[harmonic transition-state theory on rev-vdW-DF2] reaction of adsorbed H2 with adsorbed I to give adsorbed HI and adsorbed H on Mo(321) pre-covered with 6.3 I atoms per nm², surface cell area 1.11 nm² (remark: this method missed its lab check on clean surfaces' barriers; an adsorbed state may be short-lived; only an estimate, as no saddle converged): log10 of the forward rate constant in s⁻¹ (200 °C, per site at unit coverages) = -6.9, log10 of the forward rate constant in s⁻¹ (300 °C, per site at unit coverages) = -4.2, log10 of the forward rate constant in s⁻¹ (400 °C, per site at unit coverages) = -2.3, log10 of the backward rate constant in s⁻¹ (300 °C, per site at unit coverages) = 5.1
[r²SCAN] tetragonal strontium titanium oxide, Os dopant on a Ti site, spin state with total moment 2 μB for defect charge +2 and 3 μB for defect charge +1 (remark: depends on the cell's size; may include a distortion of the host itself; such values missed their lab check): emission width at 0 K (electron capture at charge +2) = 0.52 eV
[r2SCAN molecular dynamics] (100) surface of silicon, initially bare with p(2×2) buckled dimers, after addition of 10.2 chlorine atoms per square nanometer, one impact of a neutral 35 eV Ar atom, normal incidence, impact parameter 1.55 Å to Cl (0.7 Å below the top) and 1.81 Å to another Cl (1.9 Å below the top), slab at 0 K, depths below the host's highest atom, negative above it (remark: one trajectory, not a mean): kinetic energy of the slab (at 1 fs) = 0.00 eV, kinetic energy of the slab (at 6 fs) = 0.00 eV, kinetic energy of the slab (at 11 fs) = 0.01 eV, kinetic energy of the slab (at 16.1 fs) = 0.13 eV, kinetic energy of the slab (at 21.5 fs) = 1.35 eV, kinetic energy of the slab (at 27.4 fs) = 4.17 eV
[LC-ωPBE-D3(BJ)/SMD//B3LYP-D4] breaking of the Si-O bond in a cluster model of SiO2, Si(OH)2F-OSiH3, on reaction with F⁻ in the aqueous phase, 6 added explicit waters, c(etchant) = 1 mol/L, along the associative path (remark: this method missed its lab check): Gibbs energy barrier at 25 °C (largest rise from the reactants or any minimum reached first) = 65.3 kJ/mol, log10 of the Eyring rate per bond in s⁻¹ (25 °C, 1 mol/L of etchant) = 1.4
[r2SCAN ΔSCF on r2SCAN+rVV10 geometries] bare Ru(0001), F atom (bonded to Ta; F-Ta 1.88 Å) of intact adsorbed TaF5, coverage 0.99 per nm² (remark: not checked against measurements; a charge-transfer final state, so the main line may lie higher): core-level F 1s binding-energy shift (relative to F bonded to Ta in gaseous TaF5, a mean over 5 such atoms, after adding the adsorbate-free surface's work function) = -4.04 eV, final-state (screening) part of the F 1s shift (relative to F bonded to Ta in gaseous TaF5, a mean over 5 such atoms, after adding the adsorbate-free surface's work function) = -2.60 eV
[optB88-vdW//rev-vdW-DF2] splitting of adsorbed WO2Cl2 into adsorbed WO2Cl and one Cl adatom on the Si-terminated (112) face of tetragonal WSi2 precovered with chlorine at an areal density of 8.0 atoms/nm², surface cell area 1.24 nm² (remark: the same calculation in rev-vdW-DF2 missed its lab check on clean surfaces' barriers; the surface itself rearranges; the layer rearranges into a higher form than its reference, and a lower one may exist; an adsorbed state may be short-lived; the layer has a lower arrangement that the search missed; the saddle has no imaginary mode on a rigid slab; may include a further rebuilding of the surface): activation barrier from the adsorbed reactant = 0.13 eV
[r2SCAN+rVV10] β-Si3N4(0001) with 6.0 NH2 and 6.0 NH per nm², reaction N-H* + SiH3(NsBu2) → N-SiH3* + HNsBu2 (first ligand exchange; NsBu2 = di-sec-butylamido), 1.50 nm² cell: highest occupied level of the slab (after the step, with any gaseous product gone, relative to vacuum) = -4.54 eV, lowest unoccupied level of the slab (after the step, with any gaseous product gone, relative to vacuum) = -0.64 eV, change in the cell's outward dipole (after the step, with any gaseous product gone, from the surface before the step) = -0.24 e Å
[ωB97M-V/C-PCM//B3LYP-D4] Ge-Ge bond oxidation by ClO⁻ in water (Ge cluster model Ge(GeH3)2(OH)-GeH3), etchant conc. 1 M, single-step oxidation, 3 added explicit H₂O (remark: this method missed its lab check; the change with temperature is unreliable; only the oxidant's O transfer was searched, and its Cl transfer may be much faster; ωB97M-V's barriers for Ge and SiGe are far above those from measured etch rates): log10 of the Eyring rate per bond in s⁻¹ (80 °C, 1 mol/L of etchant) = -1.2
[LAK on r2SCAN geometries] amorphous mixed oxide of indium, gallium and zinc in the atomic proportions 1:2:1, O atom (bonded to 1 In and 2 Ga; 1.59 Å from the defect) at interstitial H (charge +1; as a hydroxyl; nearest metals Zn at 2.3 Å, In at 2.4 Å, Ga at 2.6 Å, In at 2.6 Å and Ga at 2.8 Å) (remark: such values missed their lab check; a learned potential made the glass): quadrupole coupling C_Q of ¹⁷O = 3.57 MHz
[HSE06 ΔSCF on r2SCAN+rVV10 geometries] hydroxylated anatase TiO2(001), with 4.7 terminal OH per nm², C atom (in C2H8N, which has no bond to the surface; bonded to 3 H and N; one of 2 alike) of reacted HNMe2 (turned into C2H8N (with H from the slab, with no bond to the surface)), coverage 0.78 per nm² (remark: not checked against measurements; the real surface's full reconstruction is left out; other products may be lower): core-level C 1s binding-energy shift (relative to C bonded to 3 H and N in gaseous HNMe2) = 1.12 eV
[HSE06] interstitial-type O defect near the interface of a monoclinic HfO2(001) layer on non-crystalline SiO2, m-HfO2 side, d = 0.1 Å from interface 1, q = +2: bonded to 1 O, q = -2: bonded to 2 Si (remark: one site in one model; includes a wider rearrangement of the stack; the defect moves or rebonds away from this site; not converged with the cell's size; its depth differs with its charge; this method missed its lab check): effective correlation energy U (charge +1) = -1.35 eV, effective correlation energy U (charge 0) = 0.56 eV, effective correlation energy U (charge -1) = 0.10 eV
[RPBE on r2SCAN+rVV10 geometries] Pt(001)/P4mm-KNbO3(001)/Pt(001) junction in short circuit, film of 16 cation layers, bottom termination NbO2, top termination KO, face-centred cubic Pt electrodes matched to the film lattice, ideal abrupt interfaces, single-domain, P directed away from the bottom interface (remark: not checked against measurements; a band edge is near the Fermi level in r2SCAN+rVV10, so carriers may spill into the film): out-of-plane electric field in the film (negative if it opposes the polarization) = -0.1 MV/cm
[harmonic transition-state theory on optB88-vdW//rev-vdW-DF2] the reaction Ti(CH3)Cl3* → Ti(CH3)Cl2* + Cl* on Si/Ti-terminated C54-TiSi2(131) (axes a < b < c) (remark: the same calculation in rev-vdW-DF2 missed its lab check on barriers; the barrier may be too low, as DFT didn't follow the whole path; it probably has a faster way to split): log10 of the forward rate constant in s⁻¹ (200 °C) = 11.1, log10 of the forward rate constant in s⁻¹ (300 °C) = 11.4, log10 of the forward rate constant in s⁻¹ (400 °C) = 11.6, log10 of the backward rate constant in s⁻¹ (300 °C, per site at unit coverages) = 1.4, log10 of the reaction probability per collision from the gas (300 °C) = 0.0
[r2SCAN+rVV10 + harmonic transition-state theory on rescaled rev-vdW-DF2 geometries and vibrations] outward diffusion of F at the Rh(110) surface, 1.6 F atoms/nm², from its most stable site 2.15 to 4.3 Å deep to that up to 2.15 Å deep (remark: not checked against measurements): log10 of the rate constant in s⁻¹ (200 °C) = 12.6, log10 of the rate constant in s⁻¹ (300 °C) = 12.7, log10 of the rate constant in s⁻¹ (400 °C) = 12.8
[PBE0-D3(BJ)/SMD//B3LYP-D4] the aqueous cleavage of the Sc-N bond of ScCl2(H2O)-NHSc(OH)2(H2O) (a cluster model of ScN) by HF, 3 further explicit waters, etchant at 1 mol/L, a path on which the metal first binds the new group (remark: this method missed its lab check; the change with temperature is unreliable; the metal has fewer neighbors than in many solids, so may react far more easily than its film; the metal may hold too few waters; ωB97M-V's barriers on metals are below measured ones; forms with a further bridge, which can be much lower, were left out): log10 of the Eyring rate per bond in s⁻¹ (80 °C, 1 mol/L of etchant) = 3.8
[r²SCAN] beta-gallia in C2/m, interstitial Ga adjacent to a Ca dopant on a Ga site, lowest-energy configuration for each charge state (remark: not checked against measurements): lowest principal value of the elastic dipole (positive if it expands the crystal) (charge 0) = 30.3 eV, middle principal value of the elastic dipole (positive if it expands the crystal) (charge 0) = 36.7 eV, highest principal value of the elastic dipole (positive if it expands the crystal) (charge 0) = 41.0 eV
[LAK on r2SCAN geometries] a-GaZnO (Ga:Zn = 2:1), Zn atom (bonded to 4 O; 3.74 Å from the defect) at an O vacancy (charge +2; the missing O was bonded to 3 Ga; nearest metals Ga at 1.7 Å, Ga at 1.9 Å, Ga at 2.5 Å, Ga at 3.3 Å and Zn at 3.3 Å) (remark: such values missed their lab check; a learned potential made the glass; includes a lasting rearrangement of the glass; the sign means little, as η is near 1): quadrupole coupling C_Q of ⁶⁷Zn = 19.2 MHz
[HSE06 on r2SCAN geometries (VASP)] boron arsenide (BAs) in F-43m, substitutional Ca solute on the B site at a coherent (111) twin boundary, rotation-type twin, total supercell charge -1 (remark: not checked against measurements; a lower structure may be missing; uncertain by about 0.005 eV from the potential step across the fault): segregation energy (on the site nearest the fault plane, negative if bound, from the side of the polar fault on which the guest's energy is lower) = -0.089 eV, segregation energy (on the lowest site near the fault, negative if bound, from the side of the polar fault on which the guest's energy is lower) = -0.586 eV
[rev-vdW-DF2//r2SCAN+rVV10] InF3(01-12), ligand transfer F* + Ga(CH3)3 → CH3* + GaF(CH3)2, which hands CH3 to a top In atom (originally bonded to 6 F), 1.17 nm² cell (remark: not checked against measurements): energy of the most strongly bound state found (relative to the separated reactants) = -1.92 eV, reaction energy (from the most strongly bound state found to the separated products) = 1.91 eV
[r2SCAN-D4/SMD//B3LYP-D4] the aqueous cleavage of the Si-Ge bond of SiH2(GeH3)-GeH3 (a cluster model of SiGe) by OH⁻, 4 further explicit waters, etchant at 1 mol/L, associative path (remark: this method missed its lab check; no saddle was found, so a constrained structure stands in for it): Gibbs energy of the second transition state relative to the separated reactants (Si-Ge breaks, 25 °C) = 45.1 kJ/mol
[B2GP-PLYP-D3(BJ)//ωB97X-D3(BJ)] gas-phase dissociative ionization of the SbCl3–pyridine complex to the pyridine radical cation, neutral SbCl3 and 2 electrons, py: pyridine (remark: not checked against measurements): thermochemical threshold energy at 0 K = 9.69 eV
[LAK on r2SCAN geometries] amorphous In-Ga oxide (In:Ga = 2:1), O atom (bonded to 3 In and 1 Ga; 2.86 Å from the defect) at an O vacancy holding two H (charge +2; as one H on metal and a hydroxyl; the missing O was bonded to 2 In and 2 Ga; nearest metals Ga at 1.9 Å, In at 2.2 Å, In at 2.3 Å, Ga at 3.3 Å and Ga at 3.5 Å) (remark: such values missed their lab check; a learned potential made the glass): quadrupole coupling C_Q of ¹⁷O = -3.09 MHz
[HISS] an O vacancy near the interface of SiO2 on Si(111), 2.4 Å into the amorphous SiO2 from interface 1, at a site bonded to 2 Si (remark: one site in one model; shallow levels aren't counted): stable charge across the gap of Si = 0.00 e
[r²SCAN] Ta2N in P-31m, B migration by the interstitial mechanism, at rest B takes a site of N and pushes that atom out, at the highest saddle for diffusion in three dimensions, B next to 5 Ta, host N displaced off the lattice sites: Bader charge of B = -1.22 e, Bader volume of B = 11.2 Å³